Simulation summary

the reaction CH3CH2I* → CH2CH2I* + H* on Ru(0001) precovered with 2.0 CH2CHCHCH2 per nm², 1.02 nm² cell | optB88-vdW//rev-vdW-DF2 (remark: the same calculation in rev-vdW-DF2 missed its lab check on clean surfaces' barriers; any barrier to entering the layer is left out; the saddle is mainly another motion than the bond's breaking; further bonds break past the saddle; the top lies below the separated reactants or products) | apparent activation barrier, referenced to the gas-phase reactant -1.13 eV
surface reaction Al(CH₃)₃(ads) → Al(CH₃)₂(ads) + CH₃(ads) on (CH₃)₃CN-covered Mo(321) (3.0 (CH₃)₃CN per nm²), slab cell with a surface area of 1.67 nm² | rev-vdW-DF2 (remark: this method missed its lab check on clean surfaces' barriers; the layer has a lower arrangement that the search missed; the layer rearranges into a higher form than its reference, and a lower one may exist; the search may have missed a lower arrangement of the layer) | apparent activation barrier, referenced to the gas-phase reactant -0.95 eV